DFT results

compound  case  method  remark  result
α-cristobalite SiO2(101) slab bearing 4.9 single silanols (≡Si-OH) per square nanometer of surface  those unreacted O-H bonds that were held in place (4 per cell) around the step O-H* + SiMe2(NMe2)2 → O-SiMe2(NMe2)* + HNMe2, A_cell = 1.6 nm²  finite-field PBEsol  not checked against measurements; the product may have lower forms; each bond is taken as a local mode  total IR intensity of their stretching modes after the reaction step (electric field normal to the surface) 19 km/mol
H-terminated Si(110) (one H per surface Si atom)  those unreacted Si-H bonds that were held in place (7 per cell) around the step Si-H* + MoO2Cl2 → Si-MoO2Cl* + HCl, A_cell = 1.3 nm²  finite-field PBEsol  not checked against measurements; another conformer than in r2SCAN+rVV10; the product may have lower forms; each bond is taken as a local mode  total IR intensity of their stretching modes after the reaction step (electric field normal to the surface) 25 km/mol
amorphous InGaZnO4 with 6.9 OH/nm²  those unreacted O-H bonds that were held in place (3 per cell) around the step O-H* + O-WF5* → (O)2WF4* + HF (earlier: WF6 binds at O-H and loses F as HF), A_cell = 1.2 nm²  finite-field PBEsol  not checked against measurements; one small patch, and a learned potential made the glass; each bond is taken as a local mode  total integrated IR intensity of their stretching bands before the step (out-of-plane polarization) 57 km/mol
H-terminated Ge(100)-(2×1) (one H per dimer atom)  those unreacted Ge-H bonds that were held in place (4 per cell) around the step Ge-H* + Hf(NMe2)4 → Ge-Hf(NMe2)3* + HNMe2, A_cell = 1.3 nm²  finite-field PBEsol  not checked against measurements; the product may have lower forms; each bond is taken as a local mode  total IR intensity of their stretching modes after the reaction step (electric field normal to the surface) 71 km/mol